{"formula": "NH2CH2CH2NH2 adsorbate on the Al/Ni-terminated NiAl(110) facet", "xc": "optB88-vdW//rev-vdW-DF2", "remark": "the same calculation in rev-vdW-DF2 missed its lab check on binding energies", "Gibbs free energy change on adsorption (harmonic) at 200 °C and 10 Pa [eV]": -0.15, "Gibbs free energy change on adsorption (harmonic) at 300 °C and 10 Pa [eV]": 0.13, "Gibbs free energy change on adsorption (harmonic) at 400 °C and 10 Pa [eV]": 0.41}
{"formula": "fluorinated m-HfO2(-111) with 18.3 F/nm²", "case": "ligand transfer F* + Al(CH3)3 → CH3* + AlF(CH3)2, which hands CH3 to a top Hf atom (originally bonded to 5 F and 3 O), 1.31 nm² cell", "xc": "r2SCAN+rVV10", "remark": "the starting site has a lower form; the surface is metastable, as it has a lower form", "Bader atomic charge of the reacting hafnium atom in the transition-state structure [e]": 2.69, "Bader atomic charge of the reacting fluorine atom in the transition-state structure [e]": -0.85, "Bader atomic charge of the reacting aluminum atom in the transition-state structure [e]": 2.41, "Bader atomic charge of the reacting carbon atom in the transition-state structure [e]": -0.44}
{"formula": "the reaction CH3N(CH2)CHCN(CH3)CH3* → CH3N(CH)CHCN(CH3)CH3* + H* on Co(0001)", "xc": "optB88-vdW//rev-vdW-DF2", "remark": "not checked against measurements", "ΔEr (each adsorbed species calculated separately) [eV]": -0.04}
{"formula": "aqueous hydrolysis of the Si–O bond in the Sn silicate model cluster Si(OH)3-OSn(OH)3 with the assistance of H3PO4", "case": "3 further explicit waters, etchant at 1 mol/L, associative path", "xc": "r2SCAN-D4/SMD//B3LYP-D4", "remark": "this method missed its lab check; in ωB97M-V/SMD it lies below a neighboring minimum, so is no barrier from that side; includes the metal's uptake of water; the metal may hold too few waters; forms with a further bridge, which can be much lower, were left out", "G_rel of the 3rd TS (H transfer, T = 25 °C, zero at separated reactants) [kJ/mol]": -8.2}
{"formula": "Si surface vacancy on Si/V-terminated C40-VSi2(0001)", "case": "ideal cut", "xc": "RPBE", "remark": "not checked against measurements; its lowest form is V vacancy plus V on Si's site; uses lower magnetic states in which it wasn't relaxed; this ideal face wouldn't be stable in equilibrium", "effective formation energy at 300 °C relative to the stoichiometric bulk crystal [eV]": 0.92}
{"formula": "gaseous RuCp(SiH3)(CO)2", "case": "name: dicarbonyl(cyclopentadienyl)(silyl)ruthenium", "xc": "ωB97X-D3(BJ)", "Cp–Ru–Si bond angle [degrees]": 118}
{"formula": "CH3CH(CH3)NCHC on the Si-terminated (111) surface of CoSi2", "xc": "rev-vdW-DF2", "remark": "this method missed its lab check", "formation energy (gas-phase references: CH4, NH3, H2) [eV]": 4.48}
{"formula": "gas-phase dissociation SiEtCl2⁺ → SiEtCl + Cl⁺", "xc": "ωB97M-V//ωB97X-D3(BJ)", "remark": "not checked against measurements", "E_diss at 0 K [eV]": 9.24}
{"formula": "Hf in place of one Al atom 2.2 Å below the Al/Ir-terminated IrAl(110) surface", "xc": "rev-vdW-DF2", "remark": "this method missed its lab check on pure metals", "E_f(Hf_Al) with respect to solid Hf and Al [eV]": -0.09, "segregation energy relative to the equivalent site 4.4 Å below the surface (negative if this site is favored) [eV]": -0.33}
{"formula": "Hf0.5Zr0.5O2/SiO2/(001) Si heterostructure", "case": "Si atom (bonded to 1 H at 1.49 Å and 3 Si at 2.37 to 2.43 Å; 0.5 Å into the Si from the Si/SiO2 interface at the channel's upper face) in a stack", "xc": "hybrid DFT (HSE06)", "remark": "one small model of the interface", "Si IAO charge (ground state) [e]": 0.07}
{"formula": "zincblende InP", "sg": "F-43m, no. 216", "case": "Pt in an interstitial position", "xc": "G0W0@r2SCAN + r2SCAN+rVV10 relaxation energies", "remark": "a lower state may be missing; spin-orbit coupling matters here, and is left out; less sure for a partly filled d or f shell; not converged with the cell's size; not checked against measurements", "(+/0) donor level above the valence band [eV]": 0.43}
{"formula": "isolated neutral Zn–Hg atom pair", "case": "lowest electronic state found, the interaction energy over the bare nuclei's repulsion", "xc": "scalar-relativistic r2SCAN", "remark": "not checked against measurements", "screening function at r = 2.4 Å": 2.39e-05, "screening function at r = 2.6 Å": 5.25e-06, "screening function at r = 2.8 Å": -2.9e-06}
{"formula": "gas-phase reaction Al(acac)Cl2 → Al(CH3)Cl2 + CH3C(O)CHCO", "case": "acac: acetylacetonate", "xc": "rev-vdW-DF2//PBE0-D3(BJ)", "remark": "not checked against measurements", "reaction enthalpy ΔrH at T = 298 K [kJ/mol]": 339.6}
{"formula": "amorphous oxide with a metal composition of In:Ga:Zn = 2:1:3", "case": "O atom (bonded to 2 In, 1 Ga and 1 Zn; 3.06 Å from the defect) at an O vacancy (charge +2; the missing O was bonded to 1 In, 1 Ga and 2 Zn; nearest metals Zn at 2.1 Å, Zn at 2.2 Å, In at 2.4 Å, Ga at 2.5 Å and In at 3.0 Å)", "xc": "LAK on r2SCAN geometries", "remark": "such values missed their lab check; a learned potential made the glass", "nuclear quadrupole coupling constant C_Q of ¹⁷O [MHz]": 3.05}
{"formula": "clean (111) facet of Cu", "case": "reaction HfCp(NMe2)3 → C11H22HfN3* + H* (by C-H scission; HfCp(NMe2)3 = (cyclopentadienyl)tris(dimethylamido)hafnium) at a full inhibitor layer of benzenethiol (bound by PhSH → C6H5S* + ½ H2; 5.4 per nm²), less one molecule per cell,, 1.48 nm² cell, gas at 10 Pa", "xc": "transition-state theory on rev-vdW-DF2//r2SCAN+rVV10", "remark": "not checked against measurements; a higher saddle may lie on the way; a surface atom is drawn up, over an unknown barrier; an unconfirmed saddle; with estimated vibrations", "Arrhenius parameter Ea for the rate constant from the adsorbed state at 250 °C [eV]": 2.79, "log10 of the rate constant from the adsorbed state in s⁻¹ at 250 °C": -14.2, "lg of the reactive collision probability at the surface at 250 °C": -28.8}
{"formula": "a-SiBCN containing 8 at.% H (Si28B24N54C8H10 cell)", "case": "reaction B-N + NH3 → B-NH2 + H-N of one molecule with one B-N bond, at one 1.44 Å bond picked as typical, with the attacked B bonded to 2 N and 1 C, and the leaving N to 2 B and 1 Si at angles of 98° and 129° to the bond", "xc": "transition-state theory on r2SCAN+rVV10", "remark": "not checked against measurements; the glass is a bond-switching model; this glass's gap and easiest reactions may be those of defects; the attacked bond doesn't fully break; no tunnelling or back reaction", "log10 of the rate constant in s⁻¹ from the pre-reaction complex at 400 °C": 4.9, "log₁₀ k_eff (effective rate per bond in s⁻¹, equilibrium with 1 bar gas, 400 °C)": -2.5, "log10 of the rate constant in s⁻¹ from the pre-reaction complex at 900 °C": 8.6, "log₁₀ k_eff (effective rate per bond in s⁻¹, equilibrium with 1 bar gas, 900 °C)": 0.6}